First-principles data

trigonal Fe5Ge [P-3m1] was studied in r2SCAN, where its electrons per atom (filled shells, Fe 3d) equals 6.8, its band centre from the Fermi level (filled shells, Fe 3d) equals -2.65 eV, its electrons per atom (filled shells, Ge 4s) equals 1.5, its band centre from the Fermi level (filled shells, Ge 4s) equals -10.08 eV, its electrons per atom (filled shells, Ge 4p) equals 3.4 and its band centre from the Fermi level (filled shells, Ge 4p) equals -4.67 eV.

Within r2SCAN, tetragonal K2ScSi4O10F [I4/m] is found to have an energy above hull of 0.0 meV/atom, a cohesive energy of 6.10 eV/atom and a density of 2.68 g/cm³.

cubic Zn4OS3 [P-43m] was studied in r2SCAN, where its bulk over shear modulus equals 2.49, its longitudinal sound speed equals 5.59 km/s, its transverse sound speed equals 2.86 km/s, its mean sound speed equals 3.20 km/s, its Debye temperature equals 368 K and its minimum lattice thermal conductivity equals 0.94 W/(m K).

Within r2SCAN, Pd5PtAu2 [Pbam] is found to have a unscreened plasma energy of free electrons of 5.29 eV, a least unscreened plasma energy over polarisations of 5.22 eV, a plasmonic quality −ε1/ε2 at 633 nm of 0.79, a sunlight absorbed by an opaque piece of 27 %, a daylight through a 10 nm film of 25 % and a width of hyperbolic range of 0.00 eV.

BaAg2SiTe2Se2 [C2] was studied in HSE06, where its calculated band gap equals 0.77 eV.

Within r2SCAN, rhombohedral Sr3Rh7P2 [R-3m] is found to have an interband ε2 (0.5 eV) of 73, an interband ε2 (0.75 eV) of 52, an interband ε2 (1 eV) of 31, an interband ε2 (1.25 eV) of 28, an interband ε2 (1.5 eV) of 23 and an interband ε2 (2 eV) of 14.

tetragonal BaBi2Sb [P4/mmm] was studied in r2SCAN+rVV10, where its permittivity at 633 nm (ε1) equals -18 and its permittivity at 633 nm (ε2) equals 14.

tetragonal ZnInAlTe4 [I-4] was studied in r2SCAN+rVV10, where its electron density of states mass equals 0.40 m_e, its effective density of conduction states at 300 K equals 6.3e+18 per cm³, its distance to the next conduction band equals 0.65 eV, its hole mass equals 0.54 m_e, its hole density of states mass equals 1.6 m_e and its effective density of valence states at 300 K equals 5.1e+19 per cm³.

Within r2SCAN+rVV10, triclinic C8H6BrCl3O [P-1] is found to have a nearest neighbours (C–H) of 1.08 Å, a nearest neighbours (C–O) of 1.36 Å, a nearest neighbours (C–C) of 1.39 Å, a nearest neighbours (C–Cl) of 1.72 Å and a nearest neighbours (C–Br) of 1.96 Å.

Within r2SCAN, orthorhombic Ir3Au2In8 [Cmmm] is found to have a permittivity at 633 nm (ε1) of -3.2 and a permittivity at 633 nm (ε2) of 15.

tetragonal Pd15PtBi4 [P4/mmm] was studied in r2SCAN, where its states at the Fermi level equals 0.37 per eV per atom.

orthorhombic ZrPd2In2 [Pmmn] was studied in r2SCAN, where its width of hyperbolic range equals 0.00 eV and its mean interband ε2 from 800 to 2500 nm equals 29.

tetragonal Pt9InGa2 [P4/mmm] was studied in r2SCAN, where its permittivity at 633 nm (ε1) equals 10 and its permittivity at 633 nm (ε2) equals 42.

monoclinic Sc5Ag [Cm] was studied in r2SCAN, where its net magnetic moment equals 0.00 μB/atom.

monoclinic WMn2P12 [C2/c] was studied in r2SCAN, where its energy above hull equals 5 meV/atom, its cohesive energy equals 3.99 eV/atom, its density equals 5.10 g/cm³ and its formation energy with spin-orbit coupling equals -0.319 eV/atom.

triclinic C16H12Cl2O2S [P-1] was studied in r2SCAN+rVV10 shifted to the HSE06 gap, where its onset of direct absorption at 1 per μm equals 3.51 eV, its calculated onset above band gap equals 0.04 eV, its onset of direct absorption at 10 per μm equals 3.52 eV, its direct absorption at 589 nm equals 0.00 per μm and its efficiency of an ideal solar cell 0.5 μm thick by direct absorption equals 1.2 %.

Within r2SCAN, tetragonal Sc5IrZn4 [P4/mmm] is found to have a width of hyperbolic range of 0.00 eV and a mean interband ε2 from 800 to 2500 nm of 11.

orthorhombic C7H16N2O [P2_12_12] was studied in HSE06, where its calculated band gap equals 6.29 eV.

Within r2SCAN+rVV10, C13H12CrO5 [P-1] is found to have an electron mass (along c) of 5.2 m_e, an electron mass (at 11° from a) of 7.6 m_e and an electron mass (at 8° from the normal to the ac plane) of 35 m_e.

Within r2SCAN, the 121Sb Mössbauer spectrum of Sc4SnSbO [Cmcm] is found to have an isomer shift against InSb (Sb) of 1.98 mm/s, a quadrupole coupling (Sb) of 0.43 mm/s, a field gradient Vzz (Sb) of -0.99 ×10²¹ V/m² and a field gradient's asymmetry (Sb) of 0.20.

rhombohedral Nb2Ru3In2 [R-3m] was studied in r2SCAN, where its volume equals 17.8 Å³/atom.

rhombohedral AgInSn2Br6 [R3] was studied in r2SCAN, where its r2SCAN gap without the coupling equals 2.08 eV.

monoclinic Na5TlBr6 [C2/m] was studied in r2SCAN+rVV10, where its formation energy equals -1.63 eV/atom.

triclinic CuCr2O6 [P-1] was studied in r2SCAN+U, where its largest spin moment within a sphere equals 0.81 μB.